Simulation summary

Formula	Symmetry	Case	Method	Remark	ΔE$_{sub}$ [eV]
MgNi$_2$O$_4$ (magnesium nickel oxide)	Cmcm, No. 63	Sn-on-Ni substitution ($\mathrm{Sn_{Ni}}$), site fraction 1/12	DFT (PBEsol)	doubtful	-1.87
HfTaAg intermetallic	P4/nmm, No. 129	Mo-on-Ta substitution ($\mathrm{Mo_{Ta}}$), site fraction 1/8	AM05	doubtful: it includes the strain energy of another functional's geometry	-0.20
ordered Cd$_{0.6}$Hg$_{0.4}$Se$_{0.4}$Te$_{0.6}$	Cm, No. 8	Bi-on-Te substitution ($\mathrm{Bi_{Te}}$) (next to 4 Cd), site fraction 1/9	PET-OMat-S (machine-learned potential)	-	1.82
Ge$_6$Si$_5$C	Pm, No. 6	P-on-Ge substitution ($\mathrm{P_{Ge}}$) (site 2 of 6), site fraction 1/12	r2SCAN meta-GGA	-	-0.11
Al$_3$AsSb$_2$	Pm, No. 6	Zn-on-Al substitution ($\mathrm{Zn_{Al}}$) (site 4 of 6), site fraction 1/12	HSE06 hybrid DFT	doubtful: it includes the strain energy of another functional's geometry	1.02
Y$_2$RhSi$_3$ (yttrium rhodium silicide)	P6$_3$/mmc, No. 194	Ta-on-Y substitution ($\mathrm{Ta_{Y}}$) (next to 12 Si), site fraction 1/8	OFR2	doubtful: it includes the strain energy of another functional's geometry	2.77
CaZnIn intermetallic	P31m, No. 157	Ni-on-Zn substitution ($\mathrm{Ni_{Zn}}$), site fraction 1/9	HSE06 hybrid DFT	doubtful: it includes the strain energy of another functional's geometry	0.47
Sc$_2$Rh$_4$Cu$_2$B (scandium rhodium copper boride)	I4/mmm, No. 139	Al-on-B substitution ($\mathrm{Al_{B}}$), site fraction 1/4	r2SCAN meta-GGA	-	1.57
Sr2AlNbO6	Fm-3m	Sn substituting for Nb, 1 in 4	r2SCAN meta-GGA	doubtful	6.45
Cd$_2$GeAs$_4$	Pnma, No. 62	Pb-on-Ge substitution ($\mathrm{Pb_{Ge}}$), site fraction 1/4	r2SCAN meta-GGA	-	0.61
La2AsTe	R3m	P substituting for Te, 1 in 13	HSE06 hybrid DFT	doubtful: it includes the strain energy of another functional's geometry	1.04
D03 GaFe$_3$	Fm$\bar{3}$m, No. 225	Bi-on-Ga substitution ($\mathrm{Bi_{Ga}}$), site fraction 1/8	PET-OMat-S (machine-learned potential)	-	2.34
Na$_3$Ca$_2$TaO$_6$ (sodium calcium tantalum oxide)	Fddd, No. 70	S-on-O substitution ($\mathrm{S_{O}}$) (site 1 of 2), site fraction 1/12	HSE06 hybrid DFT	-	3.15
La$_2$AuCu$_4$Sn$_3$ intermetallic	C222, No. 21	Cd-on-Cu substitution ($\mathrm{Cd_{Cu}}$) (site 1 of 3), site fraction 1/12	HSE06 hybrid DFT	doubtful: it includes the strain energy of another functional's geometry	0.23
h-yttrium indium oxide	-	Pt-on-In substitution ($\mathrm{Pt_{In}}$), site fraction 1/6	HSE06 hybrid DFT	-	4.19
ordered AlAs$_{0.5}$Sb$_{0.5}$	Pm, No. 6	Si-on-Al substitution ($\mathrm{Si_{Al}}$) (site 1 of 6), site fraction 1/12	r2SCAN meta-GGA	-	1.82
NaRuBi$_2$O$_6$ (sodium ruthenium bismuth oxide)	R3, No. 146	S-on-O substitution ($\mathrm{S_{O}}$) (3-fold site), site fraction 1/18	MACE-MPA-0 (machine-learned potential)	-	2.44
ordered Ta$_{0.4}$Nb$_{0.6}$Ru	P2/m, No. 10	Pb-on-Ta substitution ($\mathrm{Pb_{Ta}}$), site fraction 1/6	DFT (PBEsol)	-	2.00
Sr$_2$NiZn$_3$Ga$_4$ intermetallic	C222, No. 21	Pb-on-Ga substitution ($\mathrm{Pb_{Ga}}$) (site 1 of 3), site fraction 1/12	r2SCAN+SOC	doubtful: it includes the strain energy of another functional's geometry	0.46
Ga$_2$S$_2$Te	I4$_1$md, No. 109	Hf-on-Ga substitution ($\mathrm{Hf_{Ga}}$), site fraction 1/16	PET-OMat-S+D3(BJ) (machine-learned potential)	-	-0.64
chalcopyrite silver aluminium selenide	-	Pb-on-Ag substitution ($\mathrm{Pb_{Ag}}$), site fraction 1/10	r2SCAN meta-GGA	-	1.63
Mg2Pd5P2	P4/mmm	Ag substituting for Pd (14-fold site), 1 in 20	HSE06 hybrid DFT	-	0.92
rock-salt scandium monosulfide	-	Hf-on-Sc substitution ($\mathrm{Hf_{Sc}}$), site fraction 1/16	DFT (PBEsol)	-	1.40
Ag$_7$Al intermetallic	Fm$\bar{3}$m, No. 225	Si-on-Al substitution ($\mathrm{Si_{Al}}$), site fraction 1/4	HSE06 hybrid DFT	doubtful	1.08
AgIn3Sn2S8	R3m	Bi substituting for Sn (6-fold site), 1 in 4	DFT (PBEsol)	-	-0.08
Fe$_2$CoGaC (iron cobalt gallium carbide)	P2/m, No. 10	N-on-C substitution ($\mathrm{N_{C}}$), site fraction 1/6	HSE06 hybrid DFT	doubtful: the cell isn't fully relaxed	-0.49
YSi2	P6/mmm	Li substituting for Si, 1 in 16	r2SCAN+D3(BJ)	-	-1.12
Pd$_3$Cu$_3$In$_2$ intermetallic	Pmmm, No. 47	Ge-on-In substitution ($\mathrm{Ge_{In}}$), site fraction 1/8	BEEF-vdW	-	0.44
Pb$_5$Mg$_2$S$_5$Se$_2$	Cm, No. 8	Te-on-S substitution ($\mathrm{Te_{S}}$) (site 5 of 5), site fraction 1/15	optB88-vdW	doubtful: it includes the strain energy of another functional's geometry	1.16
TiP$_2$O$_6$F$_2$	P$\bar{3}$, No. 147	Si-on-P substitution ($\mathrm{Si_{P}}$), site fraction 1/6	DFT-LDA	doubtful: it includes the strain energy of another functional's geometry	0.93
Nb$_4$MoSi$_3$ (niobium molybdenum silicide)	C2/c, No. 15	Cr-on-Mo substitution ($\mathrm{Cr_{Mo}}$), site fraction 1/4	r2SCAN meta-GGA	-	0.48
Y4SiSb2	I-42d	Lu substituting for Y, 1 in 16	HSE06 hybrid DFT	-	0.29